First-principles data

crystal  space group  case  theory  remark  result  expt.
rutile vanadium dioxide  -  (110)-oriented surface, 9.6 Å thin film  r²SCAN  -  electron work function 5.73 eV  VO2 (P21/c): work function = 4.81 eV
B1 zinc oxide  -  vanadium dopant on a Zn site, 12.5% V doping  r2SCANh  doubtful: the run may have ended in a false, metastable or unconverged electronic or spin state  calculated width of the largest electronic gap close to E<sub>F</sub> 2.340 eV; calculated HOMO-LUMO gap 0.000 eV  undoped ZnO (hexagonal): band gap = 3.3 eV (298 K, direct, approximate)
CrFrSe<sub>2</sub>  R3m  As<sub>Se</sub> (site 1 of 2), 1-in-14 replacement  HSE06  doubtful  calculated width of the largest electronic gap close to E<sub>F</sub> 0.663 eV; calculated HOMO-LUMO gap 0.663 eV  -
InPt<sub>2</sub>Ca<sub>2</sub>  C2/c  (010)-oriented surface, 8.5 Å thin film  r²SCAN  -  D(E) averaged from about 0.2 eV below to about 0.2 eV above E<sub>F</sub> 0.424 states/eV per atom  -
Al<sub>2</sub>CuNi<sub>3</sub>  Cmmm  (100)-oriented surface, 6.9 Å thin film  EAM (force field)  -  surface energy σ 1.43 J m⁻²  -
Sr2CuSi2O7  P-421m  -  HSE06  -  compression modulus 94 GPa  -
InYSe<sub>3</sub>  R3c  (11-20)-oriented surface, 3.5 Å thin film  PBEsol  -  surface energy σ 0.58 J m⁻²  -
Pd<sub>7</sub>B<sub>3</sub>  P6<sub>3</sub>mc  -  rMS-RPBEl  -  D(E) averaged from about 0.4 eV below to about 0.4 eV above E<sub>F</sub> 0.341 states/eV per atom  -
OsK<sub>2</sub>CsO<sub>4</sub>  I-4m2  (100)-oriented surface, 9.6 Å thin film  r²SCAN  -  total magnetic moment per atom 0.12 μB/atom  -
In2PAs  P3m1  neutral As vacancy (site 3 of 4), 48-atom cell  r2SCAN+D3(BJ)-ATM  doubtful  net μ<sub>spin</sub> per cell 0.973 Bohr magnetons  -
Bi<sub>4</sub>Rh  P4/nbm  -  HSE06  doubtful: it includes the strain energy of another functional's geometry  enthalpy of formation -0.17 eV/atom  -
Ru<sub>2</sub>MoZr<sub>3</sub>Si<sub>3</sub>  Amm2  (010)-oriented surface, 17.7 Å thin film  MACE-MPA-0 (machine-learned potential)  -  surface energy σ 2.32 J m⁻²  -
IrCuS<sub>2</sub>  P2<sub>1</sub>/m  -  PET-OMat-S (machine-learned potential)  -  lowest q = 0 optical phonon frequency ν<sub>opt</sub> (minus sign if imaginary) 25.67 cm^-1  -
In<sub>4</sub>Mg<sub>7</sub>Ca<sub>3</sub>  P-1  H<sub>i</sub><sup>0</sup>, 28-atom supercell, referenced to the pure elements  vdW-DF  doubtful: it includes the strain energy of another functional's geometry  defect formation energy 0.12 eV  -
Cu<sub>4</sub>PtLa  F-43m  Vac<sub>Pt</sub><sup>0</sup>, calculated in a cell of 24 atoms  HISS  -  D(E) averaged from about 0.4 eV below to about 0.4 eV above E<sub>F</sub> 0.378 states/eV per atom  -
delta-Ni<sub>2</sub>Al<sub>3</sub>  -  Cu<sub>Al</sub> (6-fold site), 1-in-18 replacement  r²SCAN  -  unit-cell parameter a 3.994 Å; lattice parameter c 4.874 Å; mean distance between the dopant and its 6 nearest neighbours 2.426 Å; relative change in volume per atom -0.360 %  -
Pt<sub>2</sub>SnHfSe<sub>8</sub>  C2/m  Vac<sub>Se</sub><sup>0</sup> (site 1 of 4), calculated in a cell of 24 atoms  HSE06  -  D(E) averaged from about 0.4 eV below to about 0.4 eV above E<sub>F</sub> 0.153 states/eV per atom  -
PdPt<sub>6</sub>Ca<sub>3</sub>B<sub>2</sub>  C2/m  Vac<sub>B</sub><sup>0</sup>, calculated in a cell of 36 atoms  r2SCAN+SOC  -  D(E) averaged from about 0.4 eV below to about 0.4 eV above E<sub>F</sub> 0.350 states/eV per atom  -
Sn<sub>3</sub>HfS<sub>4</sub>Se<sub>4</sub>  Cm  ultrathin sheet, N = 2 layers  HSEsol+SOC  -  EA 5.69 eV  -
ordered In<sub>0.8</sub>Ga<sub>0.2</sub>P  I-4  P<sub>In</sub><sup>0</sup>, 30-atom supercell, referenced to the pure elements  r2SCAN+rVV10  doubtful: it includes the strain energy of another functional's geometry  defect formation energy 2.84 eV  -
Bi<sub>4</sub>CuAu<sub>5</sub>  I4  -  PBEsol  -  single-crystal elastic constant C33 135.3 GPa; single-crystal elastic constant C44 16.70 GPa; Poisson's ratio (Voigt–Reuss–Hill average) 0.391; longitudinal sound speed in the polycrystalline material 2.954 km/s; isotropic aggregate V<sub>S</sub> 1.252 km/s; Debye temperature derived from elastic moduli 150.4 K  -
ordered Sn<sub>0.0625</sub>Ge<sub>0.75</sub>Si<sub>0.1875</sub>  P3m1  Vac<sub>Si</sub><sup>0</sup> (site 3 of 3), calculated in a cell of 64 atoms  LDA  -  calculated HOMO-LUMO gap 0.000 eV  -
Hf<sub>2</sub>Sc<sub>3</sub>Sb<sub>3</sub>  P6<sub>3</sub>/mcm  Ge<sub>Sb</sub>, 1-in-12 replacement  r²SCAN  -  D(E) averaged from about 0.4 eV below to about 0.4 eV above E<sub>F</sub> 0.615 states/eV per atom  -
Zn<sub>4</sub>Ag<sub>3</sub>Co  P4/mmm  (110)-oriented surface, 10.1 Å thin film  LDA  -  electron work function 4.50 eV  -